First-principles data

When 27-nm-thick silicon with 4×10²⁰ P atoms/cm³ on a wafer with 1×10¹⁸ B atoms/cm³ following heat treatment at 1250 °C for 0.012 s is calculated with PBEsol, the Rs is 163 Ω/sq and the activated dopant concentration at the surface is 34.8 10¹⁹ cm⁻³.